| Formula | Space group | Method | Result |
|---|---|---|---|
| YBO3 | Pnma | r2SCAN meta-GGA | first-neighbor distance r(B–O) 1.37 angstrom; first-neighbor distance r(Y–O) 2.28 angstrom |
| Cs2RbCrO4 | C2 | r²SCAN+U | first-neighbor distance r(Cr–O) 1.70 angstrom; first-neighbor distance r(Rb–O) 2.64 angstrom; first-neighbor distance r(Cs–O) 2.91 angstrom |
| Fe3Ni4Pt | Pmma | r2SCAN meta-GGA | shortest Ni–Ni bond length 2.48 angstrom; first-neighbor distance r(Fe–Ni) 2.50 angstrom; first-neighbor distance r(Fe–Pt) 2.56 angstrom |
| PdPt5Zn6 | P2/m | r2SCAN meta-GGA | first-neighbor distance r(Pt–Zn) 2.64 angstrom; first-neighbor distance r(Pd–Zn) 2.66 angstrom |
| HfPdAgIn | F-43m | r2SCAN meta-GGA | first-neighbor distance r(Ag–In) 2.87 angstrom; first-neighbor distance r(Hf–Pd) 2.87 angstrom; first-neighbor distance r(Pd–In) 2.87 angstrom |
| V4Si2N | Pbam | r2SCAN meta-GGA | first-neighbor distance r(V–N) 1.98 angstrom; first-neighbor distance r(V–Si) 2.47 angstrom |
| BaNiCuP2 | I-4m2 | r2SCAN meta-GGA | first-neighbor distance r(Cu–P) 2.28 angstrom; first-neighbor distance r(Ni–P) 2.28 angstrom; first-neighbor distance r(Ba–P) 3.37 angstrom |
| Ag7Au3Sn | P3m1 | r2SCAN meta-GGA | shortest Ag–Ag bond length 2.85 angstrom; first-neighbor distance r(Ag–Au) 2.86 angstrom; first-neighbor distance r(Au–Sn) 2.87 angstrom |
| Ca3Pd2Cu | Pnma | r2SCAN meta-GGA | first-neighbor distance r(Pd–Cu) 2.53 angstrom; first-neighbor distance r(Ca–Cu) 2.94 angstrom |
| BaYPuO6 | P-31c | r²SCAN+U | first-neighbor distance r(Pu–O) 2.00 angstrom; first-neighbor distance r(Y–O) 2.26 angstrom; first-neighbor distance r(Ba–O) 2.72 angstrom |
| Mn6OF11 | C2 | r²SCAN+U | first-neighbor distance r(Mn–O) 1.84 angstrom; first-neighbor distance r(Mn–F) 2.04 angstrom |
| Dy5Tl3 | P63/mcm | r2SCAN meta-GGA | first-neighbor distance r(Dy–Tl) 3.14 angstrom |
| Y2Ir4Ge3Si | P-4m2 | r2SCAN meta-GGA | first-neighbor distance r(Ir–Ge) 2.41 angstrom; first-neighbor distance r(Ir–Si) 2.44 angstrom; first-neighbor distance r(Y–Ir) 3.19 angstrom |
| DyPtF7 | P21/c | r2SCAN meta-GGA | first-neighbor distance r(Pt–F) 1.93 angstrom; first-neighbor distance r(Dy–F) 2.16 angstrom |
| Ac4NiAl3O12 | I4/mmm | r²SCAN+U | first-neighbor distance r(Al–O) 1.85 angstrom; first-neighbor distance r(Ni–O) 1.92 angstrom; first-neighbor distance r(Ac–O) 2.72 angstrom |
| Mn2PdI6 | P-31m | r²SCAN+U+rVV10 | first-neighbor distance r(Pd–I) 2.85 angstrom; first-neighbor distance r(Mn–I) 2.90 angstrom |
| Yb2AmTaO6 | P21/c | r2SCAN meta-GGA | first-neighbor distance r(Ta–O) 1.98 angstrom; first-neighbor distance r(Yb–O) 2.28 angstrom; first-neighbor distance r(Am–O) 2.32 angstrom |
| Co6Sn4B | P63/mmc | r2SCAN meta-GGA | first-neighbor distance r(Co–B) 1.94 angstrom; first-neighbor distance r(Co–Sn) 2.59 angstrom |
| Li2CuInF8 | Cmmm | r2SCAN meta-GGA | first-neighbor distance r(Cu–F) 1.87 angstrom; first-neighbor distance r(In–F) 2.01 angstrom; first-neighbor distance r(Li–F) 2.01 angstrom |
| CaAl | Pbcm | r2SCAN meta-GGA | shortest Al–Al bond length 2.71 angstrom; first-neighbor distance r(Ca–Al) 3.16 angstrom |
| Sr11Bi10 | I4/mmm | r²SCAN+rVV10 | first-neighbor distance r(Sr–Bi) 3.17 angstrom; shortest Bi–Bi bond length 3.18 angstrom |
| Ag4Au3 | Immm | r2SCAN meta-GGA | shortest Ag–Ag bond length 2.88 angstrom; shortest Au–Au bond length 2.88 angstrom |
| Hf2AuC | P63/mmc | r2SCAN meta-GGA | first-neighbor distance r(Hf–C) 2.29 angstrom; first-neighbor distance r(Hf–Au) 2.93 angstrom |
| HfFeRhGa | F-43m | r2SCAN meta-GGA | first-neighbor distance r(Fe–Ga) 2.66 angstrom; first-neighbor distance r(Hf–Fe) 2.66 angstrom; first-neighbor distance r(Hf–Rh) 2.66 angstrom |